Relaxed structures from a DFT study of these cases:
- an O vacancy with 2 N in place of 2 O beside it near the interface of amorphous La2O3 on amorphous SiO2
- an O vacancy near the interface of amorphous La2O3 on amorphous SiO2

They can include metastable forms and reference structures, such as a clean host or a free molecule. Learned potentials proposed many of the starting structures, and made any amorphous part.

A periodic cell (La36N2O121Si35, charge +1, net moment 1 μB), relaxed in HSE06:
194
Lattice="11 0 0 0 11 0 0 0 26.0342" pbc="T T T"
O 4.524 5.787 -0.002
Si 1.349 3.863 0.093
La 4.915 10.452 0.055
O 5.667 8.116 0.281
O 0.969 8.174 0.305
La 1.315 0.837 0.477
O 7.397 10.78 0.574
La 8.714 2.986 0.78
O 9.953 0.402 0.855
O 0.105 3.221 0.905
O 2.717 3.338 0.866
La 10.334 6.466 0.891
O 3.04 10.474 1.114
La 2.808 7.062 1.409
O 6.06 3.314 1.577
O 8.811 4.966 2.207
La 7.227 9.024 2.53
O 5.405 10.619 2.455
O 0.91 6.189 2.591
O 9.496 8.326 2.604
La 6.491 5.35 2.788
O 8.572 2.024 2.864
O 4.13 5.755 2.947
O 1.238 0.8 2.961
La 10.031 0.022 3.308
La 2.771 3.871 3.323
La 6.308 1.614 3.43
O 2.82 8.33 3.412
La 3.185 10.633 3.439
O 3.928 2.105 4.063
O 6.402 7.491 4.063
La 9.629 3.89 4.202
La 0.116 7.545 4.246
O 7.915 10.247 4.436
O 6.925 4.039 4.528
O 0.992 3.694 4.798
La 4.024 7.14 4.968
O 0.26 9.778 5.043
O 10.121 1.65 5.06
O 3.574 4.919 5.611
O 9.99 5.769 5.638
La 1.298 1.535 5.659
O 6.274 1.428 5.774
O 1.77 7.36 6.088
La 7.412 8.505 6.119
La 5.377 3.552 6.246
O 2.962 10.742 6.17
La 8.418 0.991 6.433
La 1.4 5.112 6.731
O 5.279 8.213 6.886
La 1.31 9.414 7.055
O 1.573 2.757 7.62
La 4.905 10.662 7.64
O 8.73 3.017 7.655
O 7.313 10.324 7.659
La 8.783 5.574 7.83
O 10.61 0.196 7.862
O 8.843 7.917 7.859
O 6.297 4.865 7.995
O 5.057 2.006 8.314
O 10.899 5.124 8.597
O 3.094 9.147 8.688
O 2.87 5.419 8.835
La 10.642 2.582 9.062
La 4.578 7.018 9.051
La 9.222 9.855 9.208
La 3.202 2.975 9.311
La 7.024 2.973 9.347
O 4.861 9.501 9.95
O 8.876 1.373 10.107
O 8.426 4.674 10.146
La 1.153 5.872 10.447
O 0.111 8.927 10.489
O 1.201 3.588 10.632
O 2.543 1.111 10.679
La 2.388 9.775 10.896
O 6.024 6.886 11.064
O 3.104 7.261 11.112
O 4.191 3.803 11.451
O 8.264 9.835 11.453
O 6.482 2.344 11.68
La 6.188 8.93 11.827
La 8.037 5.416 12.15
La 8.54 1.191 12.28
La 2.1 2.492 12.489
Si 5.357 3.218 12.473
O 10.598 6.27 12.633
La 10.133 8.748 12.655
O 0.04 1.445 12.849
La 4.176 6.1 12.761
O 6.02 4.596 13.04
O 1.885 5.047 13.059
O 1.352 9.368 13.055
O 8.856 3.411 13.236
O 8.066 7.645 13.343
N 4.483 2.341 13.623
N 3.594 10.672 13.588
Si 0.56 5.629 13.784
O 5.608 7.74 13.927
Si 4.691 0.79 14
O 9.671 10.661 14.024
Si 10.776 0.792 14.32
Si 2.184 10.046 14.255
O 6.16 0.303 14.543
Si 7.065 7.734 14.623
Si 9.51 3.489 14.701
O 10.774 4.515 14.666
O 1.2 0.219 14.922
O 0.987 6.803 14.868
O 10.085 2.032 15.181
O 2.543 8.865 15.33
O 3.536 6.295 15.373
O 7.333 9.124 15.437
O 8.336 4.053 15.7
O 7.425 6.539 15.657
Si 2.255 7.334 15.709
Si 6.734 10.533 15.899
O 5.685 4.717 16.159
Si 7.278 5.094 16.358
Si 4.268 5.376 16.561
O 7.838 0.433 16.658
O 3.156 4.27 16.95
O 5.459 10.35 16.875
O 2.123 7.296 17.323
O 0.991 2.895 17.735
O 4.523 6.398 17.789
Si 8.311 1.167 18.023
O 7.632 5.157 17.95
O 9.916 1.355 18.1
O 7.588 2.603 18.194
Si 2.408 3.527 18.174
Si 3.38 7.411 18.355
O 3.952 8.899 18.437
Si 5.198 9.901 18.411
O 3.414 2.353 18.629
Si 10.779 2.561 18.76
O 9.787 3.838 18.918
Si 8.169 3.952 18.895
O 6.546 9.183 18.995
O 4.826 0.213 19.275
O 7.879 0.349 19.332
O 2.01 4.545 19.375
Si 3.765 1.299 19.797
O 2.943 6.936 19.809
Si 7.619 9.914 19.979
O 0.388 2.18 20.219
O 9.064 9.213 20.215
O 2.432 0.533 20.288
O 7.659 4.08 20.423
Si 2.552 5.545 20.518
O 4.404 2.165 21.009
Si 1.107 1.016 21.098
O 3.865 4.821 21.105
O 0.364 8.236 21.179
O 0.037 10.823 21.182
Si 10.27 9.416 21.304
O 6.835 10.106 21.37
O 1.519 5.964 21.701
Si 4.41 3.526 21.875
Si 7.471 3.838 22.003
Si 1.369 7.51 22.222
O 2.893 8.114 22.224
O 5.894 3.851 22.371
O 1.643 1.547 22.534
O 8.047 2.402 22.521
O 9.559 9.381 22.742
O 8.134 5.035 22.841
Si 6.335 10.085 22.872
O 4.782 9.701 23.092
O 3.521 3.318 23.215
Si 3.89 8.387 23.445
O 6.429 0.545 23.555
O 0.856 7.787 23.727
O 7.19 9.021 23.73
Si 2.469 2.179 23.784
O 4.908 7.203 23.829
Si 7.571 1.665 23.896
Si 8.769 8.701 23.944
O 9.011 7.129 24.07
Si 8.3 5.686 24.309
O 8.81 0.889 24.615
O 1.375 2.97 24.704
O 3.377 1.321 24.809
O 3.057 8.708 24.811
O 0.965 10.344 24.767
Si 1.355 8.829 24.929
O 6.961 2.689 24.955
O 6.863 5.982 25.038
O 9.192 4.894 25.347
Si 5.508 6.846 25.319
O 9.204 9.326 25.363
La 4.849 3.513 25.727
Si 8.835 10.828 25.894
O 1.336 5.44 25.979

A periodic cell (La36N2O121Si35, charge +4, net moment 2 μB), relaxed in HSE06:
194
Lattice="11 0 0 0 11 0 0 0 26.0342" pbc="T T T"
O 4.747 5.838 0.321
O 0.87 8.043 0.349
O 5.756 8.213 0.271
La 1.327 0.791 0.377
O 7.362 10.932 0.575
O 2.809 3.199 0.749
La 10.522 6.055 0.674
O 9.931 0.491 0.841
La 8.654 2.962 0.76
O 0.176 3.496 0.861
O 2.991 10.374 1.092
La 2.838 7.147 1.4
O 6.1 3.291 1.49
O 8.794 4.987 2.15
La 7.084 9.153 2.382
O 0.962 6.121 2.535
O 5.338 10.703 2.531
La 6.354 5.373 2.655
O 1.36 1.068 2.838
O 8.554 2.089 2.912
La 2.408 3.956 3.104
O 3.993 5.668 3.139
O 9.322 8.839 3.2
La 10.16 0.232 3.305
La 6.362 1.695 3.383
O 2.699 8.334 3.38
La 3.045 10.608 3.447
O 6.333 7.532 3.833
La 0.276 7.629 4.198
La 9.453 4.098 4.292
O 6.811 4.02 4.424
O 8.025 10.283 4.367
O 3.58 2.634 4.588
O 0.608 9.931 4.84
O 0.944 4.087 4.933
O 10.272 1.831 5.028
La 4.141 7.273 4.954
O 9.407 6.167 5.509
O 6.326 1.34 5.707
La 1.486 1.835 5.657
La 7.719 8.331 5.902
O 3.149 10.784 6.021
O 1.668 7.458 6.085
La 5.292 3.539 6.16
La 8.612 1.032 6.415
O 3.982 5.518 6.433
O 5.548 8.19 6.691
La 1.439 9.603 6.94
La 1.655 5.248 6.952
La 5.184 10.726 7.322
O 8.77 3.079 7.545
O 7.514 10.34 7.524
O 10.661 0.036 7.704
O 1.601 2.834 7.723
La 8.822 5.627 7.884
O 8.762 7.887 7.956
O 6.369 4.881 8.074
O 5.061 2.025 8.217
O 0.003 5.272 8.63
La 4.896 6.615 8.597
O 3.48 9.224 8.731
O 2.956 5.362 9.063
La 10.591 2.81 9.169
La 9.27 9.819 9.154
La 7.06 2.895 9.268
La 3.216 2.824 9.439
O 4.66 9.41 9.576
O 8.883 1.341 10.018
O 8.645 4.423 10.125
O 0.195 8.844 10.528
La 1.253 5.93 10.562
O 1.173 3.596 10.713
O 6.289 6.75 10.802
O 2.571 1.058 10.888
La 2.357 9.685 10.919
O 3.144 7.412 11.404
O 8.255 9.786 11.393
O 4.073 3.754 11.536
O 6.385 2.287 11.594
La 6.207 8.704 11.581
La 8.072 5.342 12.076
La 8.493 1.143 12.213
Si 5.322 3.186 12.437
La 1.979 2.545 12.593
O 10.584 6.288 12.645
La 10.101 8.745 12.671
O 10.947 1.466 12.887
La 4.113 6.059 12.886
O 6.017 4.551 12.976
O 1.837 5.055 13.135
O 1.355 9.552 13.091
O 8.783 3.347 13.202
O 8.041 7.581 13.251
N 4.486 2.323 13.68
Si 0.49 5.635 13.834
O 5.595 7.766 13.783
O 9.598 10.649 14.013
N 3.617 10.745 14.02
Si 4.804 0.864 14.261
Si 10.653 0.813 14.354
Si 2.047 10.106 14.419
Si 7.037 7.709 14.53
O 10.671 4.495 14.643
O 6.261 0.365 14.68
Si 9.4 3.468 14.685
O 0.905 6.807 14.923
O 1.085 0.295 15.011
O 9.954 2.026 15.216
O 7.345 9.082 15.349
O 3.471 6.342 15.41
O 2.418 8.886 15.407
O 8.211 4.037 15.637
O 7.321 6.513 15.58
Si 2.166 7.333 15.782
Si 6.792 10.44 15.974
O 5.584 4.716 16.122
Si 7.182 5.082 16.319
Si 4.186 5.369 16.586
O 7.881 0.261 16.808
O 5.448 10.227 16.844
O 3.063 4.259 16.911
O 2.061 7.288 17.388
O 0.944 2.86 17.741
O 4.45 6.35 17.837
O 7.56 5.104 17.902
Si 8.304 1.092 18.136
O 9.903 1.293 18.177
O 7.564 2.529 18.196
Si 2.356 3.507 18.162
Si 3.331 7.384 18.416
Si 5.182 9.852 18.407
O 3.929 8.862 18.474
O 3.398 2.357 18.602
Si 10.743 2.538 18.784
O 9.736 3.807 18.908
Si 8.116 3.912 18.859
O 6.549 9.163 18.974
O 4.814 0.203 19.206
O 1.971 4.534 19.359
O 7.866 0.326 19.479
Si 3.742 1.273 19.745
O 2.9 6.915 19.872
Si 7.576 9.852 20.034
O 2.403 0.498 20.212
O 0.37 2.17 20.241
O 9.008 9.143 20.312
O 7.588 4.067 20.381
Si 2.506 5.498 20.532
Si 1.086 0.956 21.046
O 4.381 2.11 20.985
O 3.812 4.76 21.117
O 0.351 8.193 21.238
O 0.009 10.773 21.161
Si 10.25 9.369 21.352
O 6.696 9.955 21.384
O 1.482 5.894 21.732
Si 4.392 3.466 21.849
Si 7.433 3.843 21.96
Si 1.344 7.432 22.26
O 2.876 8.033 22.32
O 5.862 3.821 22.375
O 1.656 1.437 22.493
O 8.025 2.417 22.496
O 8.07 5.085 22.773
O 9.592 9.348 22.827
Si 6.313 9.978 22.914
O 3.541 3.219 23.223
O 4.774 9.599 23.292
O 6.457 0.464 23.542
Si 3.85 8.277 23.557
Si 2.484 2.061 23.719
O 7.198 8.909 23.738
Si 7.562 1.637 23.844
O 0.816 7.662 23.777
O 4.837 7.072 23.978
Si 8.779 8.667 24.012
O 9.053 7.092 24.207
Si 8.294 5.649 24.261
O 8.822 0.907 24.583
O 1.377 2.841 24.656
O 3.351 1.162 24.75
O 0.896 10.219 24.812
O 6.925 2.637 24.92
O 2.99 8.588 24.917
Si 1.285 8.705 24.971
O 6.888 5.941 25.063
O 9.175 4.725 25.206
Si 5.59 6.866 25.419
O 9.117 9.348 25.444
La 4.919 3.6 25.6
O 1.649 5.382 25.816
Si 8.806 10.889 25.885
Si 1.496 3.809 25.998
La 4.824 10.532 25.985
